Computed values

Si dangling bond (backed by three Si) with Sb in place of the Si near the interface of SiO2 on Si0.75Ge0.25(001) strained to Si, 0.8 Å into the Si0.75Ge0.25 from interface 2 by HISS (remark: one site in one model; shallow levels aren't counted) → charge state with the lowest formation energy at every Fermi level in the Si0.75Ge0.25 gap 0.00 e
As on Si's site near the interface of pseudomorphic Si0.75Ge0.25 on Si(001), 2.0 Å into the Si from interface 1, at a site bonded to 4 Si by TASK (remark: one site in one model; shallow levels aren't counted) → charge state with the lowest formation energy at every Fermi level in the Si0.75Ge0.25 gap 1 e